{"formula": "sinoite (disilicon dinitride oxide)", "case": "hydrogen–nitrogen defect pair (H_i–N_O), charge 0, Cs symmetry, local vibrational mode: the highest of 2, mainly a stretch of N-H", "xc": "r2SCAN", "1D anharmonic fundamental frequency along this mode [cm⁻¹]": 3378, "first overtone ν02 (anharmonic) [cm⁻¹]": 6618, "anharmonically corrected fundamental band position after H-to-D exchange [cm⁻¹]": 2494, "anharmonic isotopic frequency ratio ν_H/νD": 1.354, "(ν_anh − ν_harm)/ν_harm [%]": -3.9}
{"formula": "beta-silicon nitride", "case": "hydrogen–silicon defect pair (H_i–Si_N), charge 0, C1 but nearly Cs symmetry, local vibrational mode: the highest of 2, mainly a stretch of Si-H", "xc": "r2SCAN", "1D anharmonic fundamental frequency along this mode [cm⁻¹]": 2196, "first overtone ν02 (anharmonic) [cm⁻¹]": 4334, "anharmonically corrected fundamental band position after H-to-D exchange [cm⁻¹]": 1590, "anharmonic isotopic frequency ratio ν_H/νD": 1.381, "(ν_anh − ν_harm)/ν_harm [%]": -2.7}
{"formula": "monoclinic zirconia", "case": "hydrogen–nitrogen defect pair (H_i–N_O), charge 0, at a 3-fold site of O, C1 symmetry, local vibrational mode: the highest of 2, mainly a stretch of N-H", "xc": "r2SCAN", "1D anharmonic fundamental frequency along this mode [cm⁻¹]": 3241, "first overtone ν02 (anharmonic) [cm⁻¹]": 6338, "anharmonically corrected fundamental band position after H-to-D exchange [cm⁻¹]": 2390, "anharmonic isotopic frequency ratio ν_H/νD": 1.356, "(ν_anh − ν_harm)/ν_harm [%]": -4.2}
{"formula": "hexagonal boron nitride", "case": "hydrogen–silicon defect pair (H_i–Si_B), at the measured lattice, charge 0, C3v symmetry, local vibrational mode: the only one, mainly a stretch of Si-H", "xc": "r2SCAN", "1D anharmonic fundamental frequency along this mode [cm⁻¹]": 2490, "first overtone ν02 (anharmonic) [cm⁻¹]": 4938, "anharmonically corrected fundamental band position after H-to-D exchange [cm⁻¹]": 1795, "anharmonic isotopic frequency ratio ν_H/νD": 1.387, "(ν_anh − ν_harm)/ν_harm [%]": -1.8}
{"formula": "silicon", "case": "hydrogen–carbon defect pair (H_i–C_Si), charge +1, C3v symmetry, local vibrational mode: the highest of 4, mainly a stretch of C-H", "xc": "r2SCAN", "remark": "the neighbours' giving way would lower it by roughly 1%", "1D anharmonic fundamental frequency along this mode [cm⁻¹]": 2422, "first overtone ν02 (anharmonic) [cm⁻¹]": 4579, "anharmonically corrected fundamental band position after H-to-D exchange [cm⁻¹]": 1827, "anharmonic isotopic frequency ratio ν_H/νD": 1.325, "(ν_anh − ν_harm)/ν_harm [%]": -8.9}
{"formula": "monoclinic HfO2", "sg": "P21/c", "case": "Ba on Hf's site next to interstitial H, charge -1, C1 symmetry, local vibrational mode: the highest of 2, mainly a stretch of O-H", "xc": "r2SCAN", "remark": "the neighbours' giving way would lower it by roughly 1%", "1D anharmonic fundamental frequency along this mode [cm⁻¹]": 3355, "first overtone ν02 (anharmonic) [cm⁻¹]": 6510, "anharmonically corrected fundamental band position after H-to-D exchange [cm⁻¹]": 2479, "anharmonic isotopic frequency ratio ν_H/νD": 1.353, "(ν_anh − ν_harm)/ν_harm [%]": -5.4}
{"formula": "sapphire (alumina)", "case": "hydrogen–carbon defect pair (H_i–C_O), charge +3, C1 symmetry, local vibrational mode: the highest of 4, mainly a stretch of C-H", "xc": "r2SCAN", "1D anharmonic fundamental frequency along this mode [cm⁻¹]": 3196, "first overtone ν02 (anharmonic) [cm⁻¹]": 6269, "anharmonically corrected fundamental band position after H-to-D exchange [cm⁻¹]": 2363, "anharmonic isotopic frequency ratio ν_H/νD": 1.353, "(ν_anh − ν_harm)/ν_harm [%]": -3.6}
{"formula": "calcium fluoride", "sg": "Fm-3m", "case": "hydrogen–oxygen defect pair (H_i–O_F), charge 0, C3v symmetry, local vibrational mode: the highest of 2, mainly a stretch of O-H", "xc": "r2SCAN", "1D anharmonic fundamental frequency along this mode [cm⁻¹]": 3585, "first overtone ν02 (anharmonic) [cm⁻¹]": 7010, "anharmonically corrected fundamental band position after H-to-D exchange [cm⁻¹]": 2643, "anharmonic isotopic frequency ratio ν_H/νD": 1.356, "(ν_anh − ν_harm)/ν_harm [%]": -4.2}